First-principles data

Ba2In5Al3 [C222], Sn substituting for Al (5-fold site), 1 in 9 by MACE-MPA-0 (machine-learned potential) → substitution energy E_sub -0.2 eV
TiGe [Cmcm], (001) slab, 12.8 Å film by HSE06 hybrid DFT → WF 3.9 eV
Sr₄IrPd [C2/c], (001) slab, 12.8 Å film by r2SCAN meta-GGA → DOS within ~0.2 eV of E_F 0.547 states/eV per atom
CsLiTeCl₆ [P312], neutral v_{Cl} center, 27-atom cell, from the pure elements by r2SCAN meta-GGA → ΔE_f 1.9 eV
HfZr₂O [Pnna], neutral v_{Hf} center, 32-atom cell by GGA-PBEsol → DOS within ~0.4 eV of E_F 0.642 states/eV per atom
Ta₂NbSi₂ [P4/mbm], (100) slab, 13.4 Å film by r2SCAN meta-GGA → mean distance to the closest neighbouring atom 2.527 Å, film thickness measured between the outermost atomic centers 11.88 Å, minimum distance between any two atoms 2.419 Å
Ca₄GeS₅, (100) film, about 9 Å thick (on the ordered crystal's own axes), with Cd for the outermost Ca by HSE06 hybrid DFT → theoretical E_gap 2.1 eV
IrZnIn₂ [P6₃/mmc], neutral v_{In} center, 32-atom cell by r2SCAN meta-GGA → average nearest-neighbor outward relaxation at the defect site -0.185 Å, maximum displacement of a host atom from its unrelaxed position 0.641 Å